crystal, symmetry, theory, ΔE_f [eV atom⁻¹], measured
BiHg2BeF7, P1, r²SCAN, -2.34, -
NaHSe, P63mc, r²SCAN, -0.62, "NaHSe (phase not stated): formation enthalpy = -27.8 kcal/mol, or -0.402 eV/atom (298 K)"
ZnIn2GeO6, R3, HSE, -1.58, -
ZrHg5Cd3, I4mm, r2SCAN+rVV10, -0.04, -
HgIn3Sb3Te, R3m, r2SCAN+rVV10, -0.20, -
Ge2O3, R-3, r2SCAN+rVV10, -1.61, -
Ti3ZnN, Pm-3m, GGA-PBEsol, -0.98, -
Ca2ThS3, P-3m1, r²SCAN, -2.30, -